Simulation summary

Compound, Space group, System, Functional, Remark, Result, lab value
CsTaTeO6, P312, -, MACE-MPA-0 (machine-learned potential), -, min. optical phonon freq. at Γ (imag. as negative) 41.05 cm^-1, -
YLuV2Se8, I-4, (001)-plane biaxial strain: +0.75%, PET-MAD-S 1.6 (machine-learned potential), -, min. optical phonon freq. at Γ (imag. as negative) 51.85 cm^-1, -
Ta5Pt, C2/m, "+1.5% biaxial strain in (100), no Poisson relaxation", r²SCAN, -, min. optical phonon freq. at Γ (imag. as negative) 90.39 cm^-1, -
GaSF, R3m, at a pressure of 2 GPa, CHGNet 0.3.0+D3(BJ) (machine-learned potential), -, min. optical phonon freq. at Γ (imag. as negative) 102.0 cm^-1, -
CsRbTe, P4/nmm, -, GGA-PBEsol, -, min. optical phonon freq. at Γ (imag. as negative) 40.53 cm^-1; average ε_∞ 3.598; directionally averaged long-wavelength refractive index 1.897; Δn (n_e − n_o) 0.003, -
chalcopyrite AgGaS2, I-42d, +2.4% uniaxial strain along [110], AM05, -, min. optical phonon freq. at Γ (imag. as negative) 34.70 cm^-1, -
ScSi2TaO8, I-4m2, -, PET-OMAD-S (machine-learned potential), -, "min. optical phonon freq. at Γ (imag. as negative) 141.6 cm^-1; mean phonon thermal conductivity κ_ph at a temperature of 300 K 14.46 W m-1 K-1; κ_lat ⊥ c at 300 K 13.00 W m-1 K-1; κ_L,c(300 K) 17.39 W m-1 K-1; isotropic average of the lattice thermal conductivity tensor at 300 K in the absence of isotopic disorder 14.49 W m-1 K-1", -
CaPbC4N4S4, C2, -, PET-OMAD-S (machine-learned potential), -, min. optical phonon freq. at Γ (imag. as negative) 40.12 cm^-1, -
La3AlS6, P3m1, -, GGA-PBEsol, -, min. optical phonon freq. at Γ (imag. as negative) -52.69 cm^-1, -
ilmenite-type ZnSnO3, -, (0001)-plane biaxial strain: +1.5%, r²SCAN, -, min. optical phonon freq. at Γ (imag. as negative) 112.0 cm^-1; average ε_∞ 4.342; directionally averaged long-wavelength refractive index 2.084; Δn (n_e − n_o) -0.088, -
Ta5Cu, Cmmm, -, PET-MAD-S 1.6 (machine-learned potential), -, min. optical phonon freq. at Γ (imag. as negative) 82.63 cm^-1, -
tetragonal BaO2, I4/mmm, -, r²SCAN, -, min. optical phonon freq. at Γ (imag. as negative) 168.6 cm^-1; average ε_∞ 3.357; directionally averaged long-wavelength refractive index 1.832, "refractive index 1.775 (at 589 nm, middle principal value)"
RbZnGaBr6, P312, lattice parameters set to RbZnInBr6 values, GGA-PBEsol, -, min. optical phonon freq. at Γ (imag. as negative) 42.21 cm^-1; average ε_∞ 3.398; directionally averaged long-wavelength refractive index 1.843; Δn (n_e − n_o) -0.235, -
Tl2BiOF5, I4mm, -, PBE0, -, min. optical phonon freq. at Γ (imag. as negative) -44.25 cm^-1, -
MgCdHgSnO4, Cm, -, PET-OMat-S (machine-learned potential), -, min. optical phonon freq. at Γ (imag. as negative) 31.74 cm^-1, -
CsGaSe2, C2/c, at a pressure of 1.5 GPa, r²SCAN, -, min. optical phonon freq. at Γ (imag. as negative) 33.56 cm^-1; average ε_∞ 4.325; directionally averaged long-wavelength refractive index 2.080, -
NaMoTl2F6, Fm-3m, "+2% biaxial strain in (111), no Poisson relaxation", PET-OMat-S (machine-learned potential), -, min. optical phonon freq. at Γ (imag. as negative) -43.18 cm^-1, -
WRuAl2, Amm2, -, PET-OMat-S (machine-learned potential), -, min. optical phonon freq. at Γ (imag. as negative) 58.98 cm^-1, -
ordered In0.75Ga0.25Sb0.25As0.75, Amm2, -, HSE, -, min. optical phonon freq. at Γ (imag. as negative) 44.79 cm^-1, -
CaZrHf2O7, C2, (001)-plane biaxial strain: +1%, PET-MAD-S 1.6 (machine-learned potential), -, min. optical phonon freq. at Γ (imag. as negative) 46.55 cm^-1, -
PtRhB2, I-4m2, at 1.5 GPa, PET-MAD-S 1.6 (machine-learned potential), -, min. optical phonon freq. at Γ (imag. as negative) 131.1 cm^-1, -
MnNi2Al, Fm-3m, -, HSE, doubtful, min. optical phonon freq. at Γ (imag. as negative) 224.8 cm^-1, -
VS, Pnma, -, CHGNet 0.3.0 (machine-learned potential), -, min. optical phonon freq. at Γ (imag. as negative) 117.4 cm^-1, -
Zr2Cd3, P4/nmm, -, HSE, -, min. optical phonon freq. at Γ (imag. as negative) 42.54 cm^-1, -
BaSbAs, P3m1, -, optB88-vdW, -, min. optical phonon freq. at Γ (imag. as negative) 76.00 cm^-1, -
HfZr2PbO8, I-42m, at 7.5 GPa, r²SCAN, -, min. optical phonon freq. at Γ (imag. as negative) 60.77 cm^-1; average ε_∞ 5.377; directionally averaged long-wavelength refractive index 2.319; Δn (n_e − n_o) -0.134, -
Ba2PtSe, P4/mmm, -, PET-MAD-S 1.6+D3(BJ) (machine-learned potential), -, min. optical phonon freq. at Γ (imag. as negative) 41.58 cm^-1, -
wurtzite CdS, P63mc, [0001] axis strained uniaxially by +2%, r²SCAN, -, min. optical phonon freq. at Γ (imag. as negative) 43.03 cm^-1; average ε_∞ 5.421; directionally averaged long-wavelength refractive index 2.328, "unstrained CdS (hexagonal, P63mc): electronic permittivity 5.3 (298 K); unstrained CdS (wurtzite, P63mc): refractive index 2.529"
Ba2MgInZn2Ga4, C222, "-1.5% biaxial strain in (001), no Poisson relaxation", GGA-PBEsol, -, min. optical phonon freq. at Γ (imag. as negative) 54.22 cm^-1, -
CaZn3SeTeS2, Pmm2, -, GGA-PBEsol, -, min. optical phonon freq. at Γ (imag. as negative) 40.89 cm^-1, -
VZnBr4, C2/m, -, r²SCAN+D3(BJ), not the ground state, min. optical phonon freq. at Γ (imag. as negative) 74.91 cm^-1, -
CsYCdI6, P312, -, r²SCAN, -, min. optical phonon freq. at Γ (imag. as negative) 26.70 cm^-1; average ε_∞ 3.323; directionally averaged long-wavelength refractive index 1.823; Δn (n_e − n_o) -0.186, -